Calculated properties

Formula	Case	Functional	Remark	Shortest Al-Al bond length in the cluster [Å]	Nearest-neighbor distance to a surface O atom [Å]	Cluster net charge from Bader analysis [e]	Cluster net spin magnetic moment from Hirshfeld analysis [μB]	Adhesion energy of the cluster to the support, without cluster relaxation energy (positive = attractive) [eV]
5-atom Al cluster on hydroxylated α-Al2O3(0001), with 15.3 bridging OH per nm²	lowest-energy 2D structure, lying flat	r2SCAN+rVV10	may include a change of the surface itself	2.67	2.08	0.68	0.7	2.26